Computed values

CaB2SnO6 in R-3 was studied in SevenNet-0 (machine-learned potential), where its ΔEf equals -2.46 eV atom⁻¹.
Within GGA-PBEsol, TiAl2 in Cmmm is found to have a ΔEf of -0.44 eV atom⁻¹.
AlSb was studied in GGA-PBE (remark: doubtful: it includes the strain energy of another functional's geometry), where its ΔEf equals -0.18 eV atom⁻¹. Experiment gives it a formation enthalpy of -50.2 kJ/mol (zincblende, 300 K).
Within GGA-PBEsol, CsKSe3 in Cm is found to have a ΔEf of -0.80 eV atom⁻¹.